{"compound": "InZr3C2", "space_group": "P63/mmc", "method": "PET-OMat-S (machine-learned potential)", "C44 [GPa]": 72.94, "Poisson's ratio (Voigt–Reuss–Hill average)": 0.222, "isotropic aggregate VP [km/s]": 5.976, "transverse sound velocity vt of the polycrystalline aggregate [km/s]": 3.571, "Debye temperature from elastic wave velocities [K]": 460.2}
{"compound": "MoTi5Si2", "space_group": "P-4m2", "method": "PET-OMat-S (machine-learned potential)", "C44 [GPa]": 53.77, "Poisson's ratio (Voigt–Reuss–Hill average)": 0.309, "isotropic aggregate VP [km/s]": 6.485, "transverse sound velocity vt of the polycrystalline aggregate [km/s]": 3.408, "Debye temperature from elastic wave velocities [K]": 457.0}
{"compound": "La2Au6Al", "space_group": "P-3m1", "method": "HSE06", "C44 [GPa]": 30.95, "Poisson's ratio (Voigt–Reuss–Hill average)": 0.390, "isotropic aggregate VP [km/s]": 3.131, "transverse sound velocity vt of the polycrystalline aggregate [km/s]": 1.329, "Debye temperature from elastic wave velocities [K]": 160.2}
{"compound": "Sn4CuAuPd2", "space_group": "P-3m1", "method": "PET-OMat-S (machine-learned potential)", "C44 [GPa]": 37.34, "Poisson's ratio (Voigt–Reuss–Hill average)": 0.398, "isotropic aggregate VP [km/s]": 3.460, "transverse sound velocity vt of the polycrystalline aggregate [km/s]": 1.425, "Debye temperature from elastic wave velocities [K]": 173.9}
{"compound": "SnCoMg", "space_group": "P4/nmm", "method": "PET-OMat-S (machine-learned potential)", "C44 [GPa]": 19.49, "Poisson's ratio (Voigt–Reuss–Hill average)": 0.306}
{"compound": "TiRu4Mo3", "space_group": "I4/mmm", "method": "PET-OMat-S (machine-learned potential)", "C44 [GPa]": 68.10, "Poisson's ratio (Voigt–Reuss–Hill average)": 0.399, "isotropic aggregate VP [km/s]": 5.513, "transverse sound velocity vt of the polycrystalline aggregate [km/s]": 2.262, "Debye temperature from elastic wave velocities [K]": 309.9}
{"compound": "Hg2GeSe4", "space_group": "I-42m", "method": "PET-OMAD-S (machine-learned potential)", "C44 [GPa]": 19.47, "Poisson's ratio (Voigt–Reuss–Hill average)": 0.306, "isotropic aggregate VP [km/s]": 2.500, "transverse sound velocity vt of the polycrystalline aggregate [km/s]": 1.322, "Debye temperature from elastic wave velocities [K]": 145.5}
{"compound": "LiScRhPt", "space_group": "F-43m", "method": "PBEsol", "C44 [GPa]": 60.61, "Poisson's ratio (Voigt–Reuss–Hill average)": 0.349, "isotropic aggregate VP [km/s]": 4.434, "transverse sound velocity vt of the polycrystalline aggregate [km/s]": 2.135, "Debye temperature from elastic wave velocities [K]": 292.4}